| formula | symmetry | method | remark | energy of mixing ΔE_mix (reference states: Na2NiAlF7 and Na2NiGaF7, both in space group Imma) [meV per atom] |
|---|---|---|---|---|
| monoclinic Na4Ni2AlGaF14 | C2/m, #12 | optB88-vdW | not the ground state; doubtful: it includes the strain energy of another functional's geometry | 0.113 |